DFT results

According to RPBE, AlN (aluminium nitride) (P6₃mc, No. 186) (wurtzite structure, in shear on (10-10) along [-12-10], other stresses relaxed) has a shear component of the Cauchy stress at an imposed shear strain of 21% of 17.8 GPa, a shear component of the Cauchy stress at an imposed shear strain of 23.1% of 18.0 GPa, a shear component of the Cauchy stress at an imposed shear strain of 24.5% of 17.9 GPa, a shear component of the Cauchy stress at an imposed shear strain of 26.2% of 17.5 GPa and a shear component of the Cauchy stress at an imposed shear strain of 28% of 16.7 GPa. At the PBEsol level, an ordered alloy formed by replacing 1 out of every 16 Si atoms with Ti in Si (elemental silicon) (Fd-3m, No. 227) (neutral Si15Ti cell of symmetry F-43m, in shear on (111) along [11-2], other stresses relaxed) (remark: the structure may change to another form before the highest stress) shows a shear component of the Cauchy stress at an imposed shear strain of 10.9% of 3.14 GPa, a shear component of the Cauchy stress at an imposed shear strain of 11.4% of 3.19 GPa, a shear component of the Cauchy stress at an imposed shear strain of 12.2% of 3.24 GPa, a shear component of the Cauchy stress at an imposed shear strain of 14% of 3.24 GPa and a shear component of the Cauchy stress at an imposed shear strain of 14.9% of 3.22 GPa.